Compound; Space group; System; Functional; Result
Ni2AuSn4; R-3m; -; HSE03; density of states within about 0.4 eV of the Fermi energy 0.308 states/eV per atom
Zr4ZnGa; I422; neutral interstitial zirconium, supercell of 24 atoms; r2SCAN meta-GGA; density of states within about 0.4 eV of the Fermi energy 0.797 states/eV per atom
LaRhBN; P4/nmm; gadolinium on the lanthanum site, 1-in-8 replacement; HSE06 hybrid DFT; "density of states within about 0.4 eV of the Fermi energy 0.136 states/eV per atom; spin polarisation of the electronic states near the Fermi level 0.32 %; total magnetization of the cell 7.018 Bohr magnetons; maximum local spin moment 6.985 Bohr magnetons"
PtCu5; Cm; neutral copper-site vacancy (site 3 of 5), supercell of 36 atoms; HSE06 hybrid DFT; density of states within about 0.4 eV of the Fermi energy 0.272 states/eV per atom
Ta2MoAlN2; P21/m; -; rMS-RPBEl; density of states within about 0.4 eV of the Fermi energy 0.370 states/eV per atom
Fe2Al3Si; Fd-3m; -; HSE06 hybrid DFT; density of states within about 0.4 eV of the Fermi energy 0.304 states/eV per atom
HfZrC; P3m1; neutral hafnium-site vacancy, supercell of 27 atoms; DFT (PBEsol); density of states within about 0.4 eV of the Fermi energy 0.780 states/eV per atom
CaMg2Cu2; I4/mmm; neutral calcium-on-magnesium antisite defect, supercell of 25 atoms; HSE06 hybrid DFT; density of states within about 0.4 eV of the Fermi energy 0.392 states/eV per atom